First-principles data

With CHGNet 0.3.0 (machine-learned potential), we obtain for hexagonal close-packed ruthenium (under biaxial strain of -0.8% in the (0001) plane) a softest optical mode frequency at q = 0 (negative if unstable) of 56.14 1/cm.
Calculations on BaMgLa2O5 [Immm, No. 71] with DFT-PBEsol (remark: without LO-TO splitting) yield a highest phonon wavenumber at q = 0 (without LO–TO splitting) of 721 1/cm.
Calculations on AlGa2N3 [Cmc21, No. 36] with GLLB-SC yield an effective mass of electrons of 0.25 m0.
With PBEsol+DMFT, we obtain for Ni7Sn [Fm-3m, No. 225] (at 3 GPa) a computed Eg of 0.00 eV.